Simulation summary

[r²SCAN] beta-Si3N4 (space group P63/m), Mg on Si's site next to Mg on Si's site, in its lowest form at each charge (remark: not checked against measurements): relaxation volume (charge -2, Fermi level at the valence band top) = 15.9 Å³, relaxation volume (charge -2, Fermi level at the conduction band bottom) = 11.2 Å³, slope of the formation energy with tensile biaxial strain in the (001) plane (charge -2, Fermi level at the valence band top) = -460 meV/%, slope of the formation energy with tensile strain under uniaxial stress along [100] (charge -2, Fermi level at the valence band top, minimum over orientations) = -192 meV/%, slope of the formation energy with tensile strain under uniaxial stress along [100] (charge -2, Fermi level at the valence band top, maximum over orientations) = -95 meV/%
[r²SCAN+rVV10] a free-standing (100) film of 6 cation layers cut from polar orthorhombic (Pca21) HfO2, polar axis c, 1×2 cell, bare, doped with 1 Be for Hf and 1 O vacancy per 51 Å² cell, dopants in the middle layers (remark: not checked against measurements; the doped film is only metastable; the k-mesh can miss a band edge): ionisation energy (face with the higher vacuum level) = 7.68 eV, ionisation energy (face with the lower vacuum level) = 7.52 eV, electron affinity (face with the higher vacuum level) = 3.51 eV, electron affinity (face with the lower vacuum level) = 3.35 eV, computed band gap (counting any surface states) = 4.16 eV